formula  symmetry  theory  remark  result
triclinic InAu₂Sb  P1̄  hybrid DFT (HSE06)  -  calculated band gap 0.00 eV
trigonal RhSeBr  P3m1  rev-vdW-DF2  without LO-TO splitting  top optical phonon 278 cm⁻¹